First-principles data

formula, symmetry, case, method, remark, result
hydroxylated monoclinic HfO2 (001) facet with 7.6 μ-OH groups per nm², -, "Cl atom (bonded to Hf, and to Hf of the surface; accepting an H bond from O) of intact adsorbed HfCl4, 0.95 nm⁻² coverage", r2SCAN ΔSCF on r2SCAN+rVV10 geometries, "its lab check passed, but had no case like this; partly dissociated, with a bond stretched by over 18%", "Cl 2p3/2 core-level binding energy (CLBE, from the surface's pre-adsorption vacuum level, aligned to one measured peak) 203.88 eV"
4H-SiC, P63mc, "P on C's site next to a vacancy of C, 4H polytype, charge +1, Cs symmetry", HSE06 at r2SCAN's lattice, -, average distance between the defect P atom and 3 neighboring Si atoms 2.173 Å
the reaction CH3OH* → CH3* + OH* on Rh(111) precovered with 3.0 CH2CHCH2 per nm², -, 1.01 nm² cell, r2SCAN+rVV10//rev-vdW-DF2, not checked against measurements; the slab's lower magnetic state isn't used, ΔE_rxn (species adsorbed separately) -0.36 eV
bare Mo(110), -, "band of the antisymmetric C-H stretch of CH3 bonded to Mo and Si (2 modes per cell) at the reacting site before the step Cl* + SiMe3* → SiMe3Cl (earlier: SiMe3Cl dissociates at its bond to Cl), 1.1 nm² cell", GGA-PBEsol, not checked against measurements, out-of-plane IR intensity per cell 0.0 km/mol
"(Zn, Hf)-codoped w-AlN with Zn on 16.7% and Hf on 16.7% of cation sites", -, "(0001) epitaxial film, biaxial strain of 0%, alloy modelled by one Al32Zn8Hf8N48 SQS, spatially uniform P reversal passing through hexagonal BN-like layers", r2SCAN+rVV10, this method missed its lab check; real films switch at far lower fields, intrinsic Ec from the steepest slope of the path (forward) 27.5 MV/cm; intrinsic Ec from the steepest slope of the path (backward) 27.5 MV/cm
reaction Ru(chd)(CO)3* → Ru(cyclo[CH2CHCHCHCHCH])(CO)3* + H* on Ru(10-15) precovered with 5.9 O per nm², -, "1.69 nm² cell, chd: 1,3-cyclohexadiene", RPBE//rev-vdW-DF2, "the layer rearranges into a higher form than its reference, and a lower one may exist; the search may have missed a lower arrangement of the layer; the clean surface was searched harder than the layer; it binds differently on the clean surface", "transition-state energy relative to that on the clean surface, both referenced to the gas phase 1.85 eV"
monoclinic ZrO2, P21/c, "Ni on Zr's site, net spin 1 μB at charge -1 and 2 μB at charge -2", DD-r2SCAN, "such barriers missed their lab check, and real ones can be far lower", "height of the crossing point above the initial-state minimum in the configuration coordinate diagram, electron capture at q = -1 1.91 eV; Marcus electron-capture barrier, q = -1 2.47 eV"
gas-phase oxidative addition Ru(cymene) + H2S → RuH(cymene)(SH), -, cymene: p-cymene, transition-state theory with Eckart tunneling on r2SCAN-D4//ωB97X-D3(BJ) (ωB97X-V for some structures), "the same calculation in ωB97M-V missed its lab check on rates; in ωB97M-V at 300 °C it's limited by collisions, so only an upper bound; needs a change of spin, so may be far slower; overstated, as the saddle lies below the reactants; may be far slower at low pressure", log10 of the HPL rate coefficient (cm³ molecule⁻¹ s⁻¹) on the triplet PES at 100 °C -9.4; log10 of the HPL rate coefficient (cm³ molecule⁻¹ s⁻¹) on the triplet PES at 200 °C -9.3; log10 of the HPL rate coefficient (cm³ molecule⁻¹ s⁻¹) on the triplet PES at 300 °C -9.3; log10 of the HPL rate coefficient (cm³ molecule⁻¹ s⁻¹) on the triplet PES at 400 °C -9.3
alpha-quartz GeO2, #152, "complex of substitutional N on the O site and substitutional Y on the Ge site, most stable configuration of each charge state", r²SCAN, the pair may not be bound; not checked against measurements, "charge-state transition level (-1/-2) referenced to the VBM 2.56 eV; rate of change with pressure of ET − EV for the (-1/-2) level -84 meV/GPa; shift per unit pressure of the (-1/-2) trap depth measured from the conduction band edge, EC − ET 125 meV/GPa"
Si-N cleavage reaction in the SiN_x wet etch by aqueous H3PO4 (model cluster SiF3-NHSiH3), -, "4 additional explicit water molecules, 1 M etchant, associative mechanism", ωB97M-V/SMD//B3LYP-D4, "this method missed its lab check; another path, with a much lower barrier, may be taken instead; ωB97M-V's Si-N barriers are far below those from measured etch rates", Gibbs free energy barrier at 25 °C (largest rise from the reactants or any preceding minimum) 47.7 kJ mol⁻¹; decadic logarithm of the Eyring–Polanyi rate per bond in s⁻¹ at 25 °C with etchant at 1 mol dm⁻³ 4.4
a-In-Zn-O (cation ratio In:Zn = 2:1), -, "O atom (bonded to 2 In and 1 Zn; 2.61 Å from the defect) at interstitial H (charge -1; as H on metal; nearest metals Zn at 1.7 Å, In at 2.0 Å, Zn at 2.5 Å, In at 3.1 Å and In at 3.3 Å)", HSE06 on r2SCAN geometries, "such values missed their lab check; a learned potential made the glass; usually not the lowest form at this charge; includes a lasting rearrangement of the glass; the sign means little, as η is near 1", ¹⁷O QCC (C_Q) 3.25 MHz
Si(001)–Al2O3 interface, -, "Si atom (bonded to 1 H at 1.54 Å, 1 O at 1.70 Å and 2 Si at 2.31 to 2.35 Å; bonded to the added H; 0.7 Å into the Si from the interface) at interstitial H (charge -1; 0.9 Å into the Si from the interface) in a stack", r2SCAN ΔSCF on HSE06 geometries, atoms' shifts narrowly missed their lab check; one small model of the interface; the frozen core made Si's shifts 12% too large in test molecules, binding-energy shift of the Si 2p photoemission line from its mean position in the defect-free Si interior 0.89 eV
InN, -, "substitutional Zr on the In site, q = +1, n_def = 1 × 10²⁰ cm⁻³, no scattering by free carriers", PBEsol (partly with r2SCAN force constants) + T-matrix and Boltzmann transport, the same calculation in r2SCAN missed its lab check on dopants that give free carriers; the defect's scattering is probably a little low; the host's gap nearly or wholly closes in this functional, κ_lat perpendicular to c at 300 K 78.1 W/m-K; phonon thermal conductivity parallel to the c-axis at T = 300 K 83.3 W/m-K
"Si(100)-(2×1), with one H on each dimer atom", -, "reaction Si-H* + BEt3 → Si-BEt2* + C2H6 (ligand exchange on a hydrogen-ended surface), 1.18 nm² cell", rev-vdW-DF2//r2SCAN+rVV10, not checked against measurements, "adsorption energy prior to reaction (negative values indicate binding) -0.51 eV; net energy change from isolated reactants to isolated products -0.33 eV; E(separated products) − E(separated reactants) at the best site found -0.39 eV; reaction energy ΔE from non-interacting reactants to adsorbed products, desorption not included -0.53 eV; desorption energy of the gas-phase product 0.20 eV"
single cobalt adatom on copper (111) subjected to 3% in-plane biaxial compression, -, -, RPBE, not checked against measurements, adatom migration barrier for hopping in the most favorable direction 0.022 eV
reaction of VCl4 with SiH4 to form V(SiH3)Cl3 and HCl in the gas phase, -, -, transition-state theory with Eckart tunneling on r2SCAN-D4//ωB97X-D3(BJ), not checked against measurements, "log10 rate constant (cm3 molecule-1 s-1, 100 °C, high-P limit) -33.7; log10 rate constant (cm3 molecule-1 s-1, 200 °C, high-P limit) -29.1; log10 rate constant (cm3 molecule-1 s-1, 300 °C, high-P limit) -26.1; log10 rate constant (cm3 molecule-1 s-1, 400 °C, high-P limit) -23.9"